DFT (r2SCAN) predicts that In3AlAs3P (R3m) (remark: doubtful) has a phonon thermal conductivity along the c-axis at room temperature of 12.88 W/mK. DFT (PBEsol) predicts that AlGa2NP2 (I-4m2) has a shear sound speed (polycrystalline) of 3.766 km s⁻¹ and a Debye temperature derived from elastic moduli of 486.0 K. vdW-DF-C09 predicts that intermetallic MgTiNi4 (F-43m) has a DOS within ~0.2 eV of E_F of 0.704 states/eV per atom. DFT (r2SCAN) gives intermetallic La4CuIn3 (Pmm2) (-0.5% uniaxial strain along [010]) a lowest Γ-point phonon frequency excluding acoustic modes (imaginary reported as negative) of 26.60 cm⁻¹. DFT (PBEsol) gives Ga5Al3P8 (gallium aluminum phosphide) (P3m1) an electron effective mass of 0.32 mₑ. rev-vdW-DF2 predicts that AgBrI5Sr (P1) (remark: doubtful: it includes the strain energy of another functional's geometry) has an E_f of -0.98 eV atom⁻¹. PET-MAD-S 1.6 (machine-learned potential) predicts that In3Ga2AlAs6 (indium gallium aluminum arsenide) (P3m1) has a V/N of 25.6 Å³/atom. hybrid DFT (HSE06) predicts that AtClH8N2 (F-43m) (at 1.5 GPa) has a computed electronic band gap of 4.85 eV. hybrid DFT (HSE06) predicts that AlAsIn2P2 (P-3m1) (remark: doubtful: it includes the strain energy of another functional's geometry) has an E_f of -0.12 eV atom⁻¹. HSE12 gives intermetallic W2CuAl (Pmmm) (on the lattice of Ti2CuAl) a DOS within ~0.2 eV of E_F of 0.372 states/eV per atom and a ⟨v_F⟩ of 6.235 10⁵ m/s. DFT (PBEsol) predicts that wurtzite-kesterite Cu2S4SiZn (+1% uniaxial strain along [100]) has a static relative permittivity of 9.7. DFT (PBEsol) predicts that C15b CaMgNi4 has a V/N of 13.7 Å³/atom. DD-r2SCANH predicts that AsGa3P2 (I-4m2) (-2% biaxial strain in the (001) plane) has a computed electronic band gap of 1.93 eV. DFT (PBEsol) predicts that LaTaAs (lanthanum tantalum arsenide) (P4/nmm) (on the lattice of LaZrAs) has a c-axis resistivity–mean free path product of 21.64 10⁻¹⁶ Ω m². DFT (PBEsol) gives Be2Se3TeZn2 (C2) an electron effective mass of 0.23 mₑ. RPA@r2SCAN predicts that V5Si (vanadium silicide) (Cmmm) has an E_f of -0.23 eV atom⁻¹. DFT (r2SCAN) gives CsMg4PAs2 (P4/mmm) a computed electronic band gap of 1.70 eV. DFT (r2SCAN) gives Mg2CdZnO4 (magnesium cadmium zinc oxide) (I-42m) a crystal density of 4.709 g/cm3, a nearest-neighbor distance averaged over all atoms of 2.004 Å, an a-axis lattice constant of 4.708 Å, a lattice parameter c of 9.239 Å and a mean bond length between the O site and its 4 nearest neighbours of 2.030 Å. DFT (r2SCAN) predicts that ZnAl2Te4 (zinc aluminum telluride) (I-4) (remark: without LO-TO splitting) has a highest-frequency Γ mode without LO–TO splitting of 326 cm⁻¹. DFT (r2SCAN) gives Ge5P16Si7 (P1) a V/N of 21.1 Å³/atom. DFT (PBEsol) gives Ca3S2SrTe2 (Cmmm) a V/N of 28.1 Å³/atom. hybrid DFT (HSE06) gives intermetallic Mg2ScAg3 (P4/mmm) a computed electronic band gap of 0.00 eV. HISS+SOC predicts that K2In2SiGe3O12 (P1) has a computed electronic band gap of 5.68 eV. MACE-MPA-0 (machine-learned potential) predicts that intermetallic Y2GaAl (Fm-3m) has an E_f of -0.51 eV atom⁻¹. r2SCAN+SOC predicts that intermetallic Sr2Ag3AuAl6 (P-6m2) (remark: doubtful: it includes the strain energy of another functional's geometry) has an alloy formation enthalpy from the P6/mmm parent compounds SrAg2Al3 and SrAu2Al3 of -1.811 meV/atom. r2SCAN+D3(BJ) predicts that In2BiSbS2 (Cm) (-3% uniaxial strain along [010]) has a lowest Γ-point phonon frequency excluding acoustic modes (imaginary reported as negative) of 42.73 cm⁻¹. DFT (PBEsol) predicts that In3N2P (I-4m2) has a computed electronic band gap of 0.00 eV. r2SCAN+D3(BJ)-ATM gives CN3NbTa3 (P3m1) a V/N of 10.9 Å³/atom. SevenNet-l3i5 (machine-learned potential) predicts that InOSe2Y (P4/nmm) has a V/N of 21.7 Å³/atom. DFT (r2SCAN) gives Ga2MgSb4Si (I-42m) (remark: doubtful: two programs disagree under PBEsol) a phonon thermal conductivity along the c-axis at room temperature of 19.58 W/mK. DFT (PBEsol) gives intermetallic Eu3Bi2 (P-3m1) an E_f of -0.85 eV atom⁻¹. DFT (r2SCAN) predicts that intermetallic Nb4Pd (Fmmm) has a DOS within ~0.2 eV of E_F of 1.007 states/eV per atom.